{"formula": "amorphous oxide with a metal composition of In:Ga:Zn = 2:1:3", "case": "Zn atom (bonded to 5 O; 3.81 Å from the defect) at an O vacancy (charge 0; the missing O was bonded to 1 In, 1 Ga and 1 Zn; nearest metals Ga at 1.7 Å, Zn at 1.7 Å, In at 2.2 Å, In at 3.0 Å and Zn at 3.3 Å)", "xc": "LAK on r2SCAN geometries", "remark": "such values missed their lab check; a learned potential made the glass", "C_Q (e²qQ/h) of ⁶⁷Zn [MHz]": 7.0}
{"formula": "amorphous gallium zinc oxide with an atomic Ga:Zn ratio of 1:1", "case": "Zn atom (bonded to 4 O at 1.92 to 2.07 Å) (the lower in coupling of 2 such), pristine, quenched model 6", "xc": "LAK on r2SCAN geometries", "remark": "such values missed their lab check; a learned potential made the glass", "C_Q (e²qQ/h) of ⁶⁷Zn [MHz]": -21.4}
{"formula": "amorphous indium zinc oxide with an atomic In:Zn ratio of 1:5", "case": "Zn atom (with a share of the trapped electrons; neighbours O at 1.97, 2.03 and 2.10 Å; nearest metal Zn at 2.56 Å; 1.56 Å from the defect) at an O vacancy (charge 0; the missing O was bonded to 4 Zn; nearest metals Zn at 1.6 Å, Zn at 1.7 Å, Zn at 1.8 Å, Zn at 2.5 Å and In at 3.0 Å)", "xc": "HSE06 on r2SCAN geometries", "remark": "such values missed their lab check; a learned potential made the glass; it may ionize in a larger cell", "C_Q (e²qQ/h) of ⁶⁷Zn [MHz]": 14.1, "electric field gradient asymmetry parameter": 0.74}
{"formula": "amorphous gallium zinc oxide with an atomic Ga:Zn ratio of 2:1", "case": "Zn atom (bonded to 4 O; 3.88 Å from the defect) at an O vacancy with one H 2.5 Å away (charge -1; as H on metal; the missing O was bonded to 2 Ga and 2 Zn; the metals nearest to the vacant site are Zn at 1.6 Å, Ga at 2.1 Å, Ga at 2.2 Å, Zn at 2.4 Å and Ga at 3.6 Å)", "xc": "DFT-r2SCAN", "remark": "such values missed their lab check; a learned potential made the glass; metals trap two of the electrons", "C_Q (e²qQ/h) of ⁶⁷Zn [MHz]": -20.8, "electric field gradient asymmetry parameter": 0.32}
{"formula": "amorphous Ga-Zn oxide (Ga:Zn = 1:2)", "case": "Zn atom (bonded to 4 O; 3.86 Å from the defect) at an O vacancy holding one H (charge +1; as H on metal; the missing O was bonded to 4 Zn; nearest metals Zn at 1.7 Å, Zn at 2.0 Å, Zn at 2.2 Å, Zn at 2.7 Å and Zn at 3.2 Å)", "xc": "DFT-r2SCAN", "remark": "such values missed their lab check; a learned potential made the glass", "C_Q (e²qQ/h) of ⁶⁷Zn [MHz]": 32.3, "electric field gradient asymmetry parameter": 0.77}